Calculated properties

compound  space group  system  theory  remark  result
otherwise clean Si(111)-2×2 with adatoms  -  reaction I* + H* → HI(g) (recombinative desorption) at an adatom and the nearest rest atom (Si-I and Ge-H), 1.54 nm² cell  rev-vdW-DF2//r2SCAN+rVV10  r2SCAN+rVV10 missed its lab check on barriers; no saddle was found  activation barrier 1.97 eV
an α-In2Se3-type monolayer of In2Se2Te (Se-In-Te-In-Se from the bottom)  -  in a form with sixfold metals and the middle anion off-centre, on its own relaxed lattice  r²SCAN  not checked against measurements  energy relative to the polar form -24.54 meV per 5-atom cell
GaN (gallium nitride)  -  Be_{Ga}–V_{N} complex, charge +2, atom: Be with 3 N at 1.69 to 1.70 Å, part of the defect  r2SCAN ΔSCF  such values missed their lab check, which had only other elements  core-level Be 1s binding-energy shift (relative to Be on Ga's site at charge -1) 1.28 eV
bare NiAl(110)  -  ordered monolayer of the phosphonic acid C18H39O3P (R-PO(OH)2 → RPO3H* + ½ H2, R = octadecyl), 4.33 molecules per nm², 1 per cell  optB88-vdW on rev-vdW-DF2 geometries  not checked against measurements  reaction energy per molecule (from the uncoated surface and the gas, negative if favourable) -4.58 eV
monoclinic HfO2  P21/c  Sn on Hf's site next to Y on Hf's site, in its lowest form at each charge  DD-r2SCAN  the supercell may bias an open shell's anisotropy; not checked against measurements  lowest principal value of the elastic dipole (positive if it expands the crystal) (charge 0) 6.1 eV; middle principal value of the elastic dipole (positive if it expands the crystal) (charge 0) 13.9 eV; highest principal value of the elastic dipole (positive if it expands the crystal) (charge 0) 17.3 eV
amorphous In-Zn oxide (In:Zn = 1:2)  -  O atom (bonded to 3 In and 1 Zn; 3.06 Å from the defect) at interstitial H (charge +1; as a hydroxyl; nearest metals Zn at 2.4 Å, Zn at 2.5 Å, Zn at 2.6 Å, Zn at 2.7 Å and In at 2.7 Å)  r²SCAN  such values missed their lab check; a learned potential made the glass  quadrupole coupling C_Q of ¹⁷O -1.30 MHz; field-gradient asymmetry η 0.70
gaseous CrCl  -  name: chromium monochloride  binary-encounter-Bethe (BEB) theory on G0W0 levels//ωB97X-D3(BJ)  not checked against measurements  electron-impact ionization rate coefficient (Maxwellian electrons, kT = 2 eV) 4.8e-16 m³/s; electron-impact ionization rate coefficient (Maxwellian electrons, kT = 3 eV) 3.2e-15 m³/s; electron-impact ionization rate coefficient (Maxwellian electrons, kT = 5 eV) 1.7e-14 m³/s; electron-impact ionization rate coefficient (Maxwellian electrons, kT = 10 eV) 7.2e-14 m³/s
amorphous In-Ga-Zn oxide (In:Ga:Zn = 1:4:1)  -  O atom (neighbours Ga at 1.83 Å (which has 4 O), Ga at 1.84 Å (3 O), In at 2.15 Å (5 O); 2.96 Å from the defect) at an O vacancy holding one H (charge 0; as H on metal; the missing O was bonded to 1 In and 2 Ga; nearest metals Ga at 1.7 Å, Ga at 1.9 Å, In at 2.4 Å, Ga at 3.4 Å and Zn at 3.5 Å)  r²SCAN  a learned potential made the glass; it may ionize in a larger cell; this form is never the stable one in HSE06  net s spin on the atom (in its PAW sphere) 0.007 electrons; net p spin on the atom (in its PAW sphere) 0.039 electrons
Ge vacancy near the interface of pseudomorphic Si on Si0.75Ge0.25(001)  -  distance into Si0.75Ge0.25 from interface 1: 7.5 Å, first coordination shell of 2 Ge and 2 Si  HISS  one site in one model; shallow levels aren't counted; a nearby site is lower; a lower state of another sort isn't counted; includes a wider rearrangement of the stack  stable charge with the Fermi level at the VBM of Si0.75Ge0.25 2 e; stable charge with the Fermi level at the CBM of Si0.75Ge0.25 -2 e
galena (lead sulfide)  -  point defect Si_{i}  r2SCAN+rVV10 with HSE06 band edges  a further charge may be stable; a lower state may be missing; this method missed its lab check  highest stable charge 4 e; lowest stable charge 0.00 e
amorphous In-Zn-O with In:Zn = 2:1  -  O atom (bonded to 1 In and 3 Zn; 3.24 Å from the defect) at an O vacancy with one H 2.8 Å away (charge -1; as H on metal; the missing O was bonded to 3 In; the metals nearest to the vacant site are In at 1.4 Å, Zn at 2.0 Å, Zn at 2.4 Å, In at 2.5 Å and Zn at 3.2 Å)  LAK on r2SCAN geometries  such values missed their lab check; a learned potential made the glass; the structure isn't a minimum in HSE06; it may ionize in a larger cell; metals trap two of the electrons, and in HSE06 such forms are almost never as stable as charge +1  quadrupole coupling C_Q of ¹⁷O -3.11 MHz
step HCOOH* → HCOO* + H* on hfac-precovered Ru(0001) (1.3 hfac/nm²)  -  1.59 nm² cell, hfac: hexafluoroacetylacetonate  harmonic transition-state theory on rev-vdW-DF2  this method missed its lab check on clean surfaces' barriers; an adsorbed state may be short-lived  log10 of the forward rate constant in s⁻¹ (200 °C) 9.4; log10 of the forward rate constant in s⁻¹ (300 °C) 10.1; log10 of the forward rate constant in s⁻¹ (400 °C) 10.6
bcc Mo Σ9 (114)[1-10] symmetric tilt grain boundary, O diffusion  -  -  RPBE  the same calculation in r2SCAN missed its lab check; the path in the bulk is nearly flat, and its top is unsure  activation energy in the easiest direction minus the bulk's 0.70 eV
zeta-niobium pentoxide  -  point defect Cd_{Nb}  G0W0@r2SCAN + r2SCAN relaxation energies  a charge may not be stable; the host's gap is unsure; the carriers probably lie mostly on the host's atoms; a doubtful quasiparticle; not converged with the cell's size; not checked against measurements  transition level above valence band (+2/+1) 0.53 eV
Hg-substituted InAs (F-43m, 1.56% Hg occupancy on the In site, 2.8×10²⁰ cm⁻³)  -  periodic dopant array, charge state q = 0, cell fixed to the undoped r2SCAN+rVV10 lattice, no SOC  r²SCAN  not checked against measurements  Fermi level below the valence band edge (undoped host with as many holes in rigid bands) 0.115 eV; density of states at the Fermi level (undoped host with as many holes in rigid bands) 3.7e+21 per eV per cm³
bare Pt(111) slab  -  surface Pt atom (bonded to 9 Pt, and to Si of the adsorbate; 0.1 Å above the adsorbate-free surface's top heavy atom) beside reacted SiH4 (split into SiH (on Pt) and 3 × H (on Pt)), adsorbed at a surface density of 0.94 × 10¹⁴ per cm²  r2SCAN+rVV10  other products may be lower  shortest bond length Pt-Pt 2.69 Å; longest bond length Pt-Pt 2.89 Å; bond length Pt-Si (to the adsorbate) 2.27 Å
H abstraction from adsorbed Cu(acac)2, giving Cu(CH3C(O)CHC(CH2)O)(acac)* and H*, on θ-CuAl2(001) (Al termination) bearing a CH3CH(CH2)CH3 precoverage of 1.6 nm⁻²  -  1.83 nm² cell, acac: acetylacetonate  harmonic transition-state theory on rev-vdW-DF2  this method missed its lab check on clean surfaces' barriers; the surface itself rearranges; counts from the reactant's rearranged layer; may be too fast, as any rise to the separated fragments isn't counted  log10 of the reaction probability per collision from the gas (300 °C, if the layer doesn't block it) 0.0
bare Cu(111) slab  -  F atom (in F5Mo; bonded to Mo, and to Cu of the surface; F-Mo 2.04 Å, F-surface Cu 2.09 Å; one of 2 alike) of the adsorbed product of the step MoF6 → MoF5* + F*, adsorbed at a surface density of 1.14 × 10¹⁴ per cm²  PBEsol ΔSCF on r2SCAN+rVV10 geometries  its lab check passed, but had no case like this; may be in another magnetic state; the product may have lower forms  core-level F 1s binding energy (from the Fermi level, calibrated to one measured line) 683.22 eV
Ru(acac)2(CO)2 adsorbed on Ru/Si-terminated CsCl-type RuSi(110)  -  acac: acetylacetonate  RPBE//rev-vdW-DF2  the same calculation in rev-vdW-DF2 missed its lab check  adsorption energy (negative if bound) 1.85 eV
Zn,Mo co-doped antipolar orthorhombic Pbca ZrO2 with 3.12% Zn and 3.12% Mo on the cation sites  -  cell and ions relaxed to zero stress, single Zr30ZnMoO64 SQS cell  GGA-PBEsol  not checked against measurements  shortest edge of the pseudocubic cell 5.014 Å; middle edge of the pseudocubic cell 5.067 Å; longest edge of the pseudocubic cell 5.236 Å
ZnS (zinc sulfide)  F-43m  substitutional Na on the Zn site at the (111) intrinsic stacking fault, defect charge of -1  r²SCAN  not checked against measurements  segregation energy (on the site nearest the fault plane, negative if bound, from the side of the polar fault on which the guest's energy is lower) -0.038 eV
amorphous Ga-Zn-O with Ga:Zn = 2:1  -  Ga atom (bonded to 4 O at 1.82 to 1.86 Å), pristine structure from quench run 6  HSE06 on r2SCAN geometries  such values missed their lab check; a learned potential made the glass; the sign means little, as η is near 1  quadrupole coupling C_Q of ⁷¹Ga 13.1 MHz
beta-Ga2O3  C2/m  Pb on Ga's site, on the Ga site with 6 O neighbours at a mean 2.00 Å, net spin 0 μB at charge +1 and 1 μB at charge 0  HSE06  one charge is never the lowest (negative U); such values missed their lab check  relaxation energy (charge +1, from the geometry of charge 0) 1.25 eV; Huang Rhys factor (charge +1, from the geometry of charge 0) 28; effective phonon energy (charge +1, along the +1/0 configuration coordinate) 40 meV; effective phonon energy (charge 0, along the +1/0 configuration coordinate) 35 meV
amorphous In-Ga-O with In:Ga = 1:2  -  O atom (neighbours Ga at 1.88 Å (which has 4 O), Ga at 2.01 Å (5 O), In at 2.16 Å (5 O), In at 2.45 Å (5 O); 1.63 Å from the defect) at an O vacancy (charge +2; the missing O was bonded to 2 In and 1 Ga; nearest metals In at 2.1 Å, Ga at 2.2 Å, In at 2.5 Å, In at 2.9 Å and In at 3.1 Å), broadened by 1 eV, energy scale aligned to the experimental peak of ZnO  LAK with a full core hole on r2SCAN geometries  not checked against measurements; a learned potential made the glass; includes a lasting rearrangement of the glass  peak cross-section of the O K-edge absorption (the only peak) 1.28 Mb
Al2Sc  Fd-3m  free-standing 1.53 nm thick (111) film, 13 atomic layers, both faces Al-terminated and cut 1.64 Å above the next Sc layer, 300 K, current along [10-1]  RPBE on rescaled r2SCAN geometries  not checked against measurements  ballistic conductance per width 7.86 G₀/nm; ballistic conductance per cross-sectional area 0.394 ×10¹⁵ S/m²; ratio to the bulk's ballistic conductance per area 0.739; ratio to the bulk's conductivity (at the same constant relaxation time) 0.632
(0001) face of beta-Si3N4 carrying 6.0 NH2 and 6.0 NH groups per square nanometer  -  etch step (*N)SiF3 + H2S(g) → *NH + SiF3(SH)(g) (H2S breaking the last Si-N back bond; once the site has reacted with 2 HF; the site also has a dative bond), periodic slab with a lateral area of 1.50 nm²  r2SCAN+rVV10  not checked against measurements; other bonds change too; the reference surface relaxed to a lower form  reaction energy (from the separated reactants to the separated products) 0.39 eV; reaction energy (from the separated reactants to the adsorbed products, before desorption) -0.44 eV; desorption energy of the gaseous product 0.83 eV
amorphous In-Ga-O with In:Ga = 2:1  -  Ga atom (bonded to 5 O at 1.86 to 2.01 Å), pristine structure from quench run 4  HSE06 on r2SCAN geometries  such values missed their lab check; a learned potential made the glass  quadrupole coupling C_Q of ⁷¹Ga -16.4 MHz
a single Fe adatom on bare ZrN(100)  -  unreacted with the surface  RPBE  the same calculation in r2SCAN+rVV10 missed its lab check  binding energy against the free atom (positive if bound) 2.35 eV
IrSi  Pnma  Zn on Ir's site  RPBE on r2SCAN geometries  not checked against measurements  solution energy (against bulk Zn and bulk Ir) 0.92 eV
HfZrO4 (HZO)  Pc  La_{Hf}–Y_{Hf} complex, polar orthorhombic polymorph, (001) planes occupied alternately by hafnium and zirconium, defect with net charge -1, electron spin 1/2 and symmetry close to C1  DD-PBE0 on HSE06 geometries  this charge is never the stable one  net spin on all the Hf atoms -0.01 electrons; net spin on all the La atoms 0.03 electrons; net spin on all the O atoms 0.98 electrons; net spin on all the Y atoms -0.01 electrons; net spin on all the Zr atoms -0.01 electrons
GaAs (gallium arsenide)  -  point defect Te_{As}, ground-state configuration in each charge state  HSE06  -  isotropic principal value of the elastic dipole (positive if it expands the crystal) (charge +1, Fermi level at the valence band top) 6.2 eV
bare Ir(111)  -  ordered monolayer of the carboxylic acid C3H6O2 (R-COOH → RCOO* + ½ H2, R = ethyl), 5.24 molecules per nm², 1 per cell  rev-vdW-DF2  this kind of calculation missed its lab check; such changes were mostly too negative  change in work function on coating -2.29 eV